The ligand transfer F* + SiCl4 → Cl* + SiFCl3, which hands Cl to a top Ga atom (originally bonded to 3 N and 3 F) on GaN(0001) with 0.75 ML F (relative to top-layer Ga) (1.40 nm^2 surface supercell) was studied in r²SCAN+rVV10 (remark: other bonds change too; the polar slab has an unscreened field), where its change in zero-point energy from the adsorbed state to the transition state equals 0.00 eV, its ZPE correction to ETS (referenced to separated reactants) equals 0.00 eV and its zero-point energy correction to the reaction energy, from separated reactants to separated products equals 0.01 eV. Ti(OOH)(OH)₂–NHTi(OH)₃ in an aqueous environment (dash indicates the target bond, before onset of attack) was studied in ωB97M-V/SMD//B3LYP-D4, where its Ti–N(leaving group) Wiberg bond index equals 0.58, its IAO charge on the central Ti atom equals 1.51 e, its leaving N atom charge (IAO) equals -0.94 e, its highest occupied molecular orbital (HOMO) energy equals -10.706 eV and its LUMO energy (may be a diffuse state) equals 0.516 eV.